TASK predicts that K₂I₃Br [C2/m, #12] (remark: doubtful) has a direction-averaged hole mass mh (harmonic mean) of 2.055 m_0. GFN1-xTB (tight binding) gives 4H-Ge [P6₃/mmc, #194] (+1.5% shear strain between [0001] and [11-20]) (remark: without LO-TO splitting) a maximum zone-center phonon frequency (no LO-TO splitting) of 232 1/cm. Experimentally, unstrained Ge (diamond, Fd-3m) has a highest zone-centre phonon of 300.7 cm⁻¹ (single crystal, 298 K, Raman scattering). v2-sregTM gives GdHgAsO [P4/nmm] a direction-averaged hole mass mh (harmonic mean) of 0.250 m_0 and a largest atomic spin magnetic moment of 6.778 μB. DFT (r2SCAN) gives NbFe₆Ge₄Si₂ [P6/mmm, #191] (remark: doubtful: this method may have relaxed the cell to another structure than the given one) a volume of 13 Å3/atom. DFT (r2SCAN) gives Ti10B5CSi4 [Pm] (+0.5% uniaxial strain along [100]) a DOS near EF (about ±0.4 eV) of 0.436 states/eV per atom, a ΔE vs. the undeformed cell of 0.121 meV per atom and a uniaxial stress σ (positive in tension) of 0.863 GPa. DFT (PBEsol) gives Ta₃SnSi [Cmmm, #65] a volume of 17 Å3/atom. hybrid DFT (HSE06) predicts that MgIr₂Ga₂ [P4/mbm, #127] (at 1.5 GPa) has a DOS near EF (about ±0.2 eV) of 0.194 states/eV per atom. PET-MAD-S 1.6 (machine-learned potential) gives V4ZnC2As [P-6m2] (-0.75% uniaxial strain along [11-20]) a volume of 12 Å3/atom.